Computed values

According to PBEsol, the band of the Si-O stretch of O bonded to Si and Zn (one mode per cell) at the reacting site after the step Zn-O-H* + Hf(NMe2)4 → Zn-O-Hf(NMe2)3* + HNMe2 (earlier: ZnMe2 binds at O-H and loses Me as CH4, then H2O replaces the grafted group's Me with OH, releasing CH4) on α-cristobalite SiO2(101) slab bearing 4.9 single silanols (≡Si-OH) per square nanometer of surface (A_cell = 1.6 nm²) (remark: the product may have lower forms) has a mean length of the bonds involved in the stretch of 1.587 Å. At the r2SCAN level, W on Zn's site with added H near the interface of amorphous Al2O3 on amorphous InGaZn4O7 (2.7 Å into the amorphous InGaZn4O7 from interface 1) (remark: one site in one model; includes a wider rearrangement of the stack; an unsure charge correction; not checked against measurements) shows a defect passivation energy, H2 molecule reference, mid-gap Fermi level of amorphous InGaZn4O7 (negative = energy released) of -1.25 eV. At the harmonic transition-state theory on RPBE//rev-vdW-DF2 level, the reaction Al(Me-amd)I* → Al(Me-amd)* + I* on Al-terminated Ni2Al3(10-11) (Me-amd: N,N'-dimethylacetamidinate) shows a log10(k_f/s⁻¹) at 200 °C of 7.4, a log10(k_f/s⁻¹) at 300 °C of 8.3, a log10(k_f/s⁻¹) at 400 °C of 9.0 and a common logarithm of the rate constant of the back reaction in s⁻¹ per site, at 300 °C and unit coverages of 10.1. At the detailed balance with unit sticking on rev-vdW-DF2 level, SiF4* on TiSi2(131) (C54 phase, Si/Ti termination, cell with a < b < c) (remark: this method missed its lab check on binding energies) shows a log10 of the desorption rate constant in s⁻¹ at 200 °C of 10.3, a log10 of the desorption rate constant in s⁻¹ at 300 °C of 11.1 and a log10 of the desorption rate constant in s⁻¹ at 400 °C of 11.6. According to r²SCAN on HSE06 geometries, a substitutional silver impurity at the zinc site adjacent to a substitutional magnesium impurity at the zinc site in wurtzite ZnO in P63mc (charge +1, spin 1, about C1 symmetry, nucleus: O with 3 Zn at 1.96 to 2.01 Å and 1 Ag at 2.08 Å, 2.08 Å from the atom with the most spin) has an e²qQ/h for ¹⁷O of -1.96 MHz and an integrated spin magnetization in the atom's Voronoi volume of 0.190 electrons. According to HSE06, a substitutional bismuth impurity at the silicon site in β-Si3N4 in P63/m (charge -2, spin 1/2, about Cs symmetry, nucleus: Si with 4 N at 1.67 to 1.77 Å, 2.92 Å from the atom with the most spin, mean of 2 alike) (remark: the isotropic part lacks core polarization) has a ²⁹Si HFC A_xx (principal value of smallest magnitude) of -9.69 MHz, an intermediate-magnitude principal value of the ²⁹Si hyperfine tensor of -10.3 MHz and a ²⁹Si A-tensor eigenvalue of greatest magnitude of -12.2 MHz. According to rev-vdW-DF2, Pd in place of one Mo atom in the top plane of the Mo(100) surface has a vertical offset of Pd above the highest atoms of the clean substrate of 0.04 Å, a Pd displacement from the ideal lattice site of 0.22 Å, a minimum Pd–Mo interatomic distance of 2.71 Å, a Bader charge of the palladium atom of -0.69 e and a maximum atomic displacement d_max in the host of 0.25 Å. According to TASK on r²SCAN geometries, InAlP2 (P-4m2) with a substitutional Zn concentration of 6.8×10²⁰/cm³ (6.25% of In lattice sites) (ordered alloy phase, periodic dopants in the neutral charge state, undoped r2SCAN lattice vectors, spin-orbit effects omitted) (remark: not checked against measurements) has a number of free holes per dopant atom of 1.